According to HSE, F on C's site next to N on C's site in 4H-SiC (P63mc) (4H polytype, charge -1, spin 1/2, on the hexagonal site of C and the quasi-cubic site of C, about C1 symmetry, nucleus: C with 4 Si at 1.88 to 1.93 Å, 1.93 Å from the atom with the most spin) has a principal ¹³C hyperfine value (smallest in size) of 22.8 MHz, a principal ¹³C hyperfine value (middle in size) of 23.0 MHz, a principal ¹³C hyperfine value (largest in size) of 31.4 MHz and a core-polarization part of the isotropic ¹³C hyperfine coupling of -1.94 MHz.